First-principles data

Within r²SCAN+rVV10, MoF<sub>4</sub> in No. 70 is found to have an atomic volume of 11.3 A^3/atom. Within r2SCAN, MnFeBe4 in P-3m1 is found to have a compression modulus of 133 GPa. Ba3Mn2O5(OH)2 in C2 was studied in r²SCAN+rVV10, where its atomic volume equals 12.9 A^3/atom. Rb2Li3AlO4 in Ibam was studied in r2SCAN, where its E<sub>form</sub> equals -2.22 eV per atom.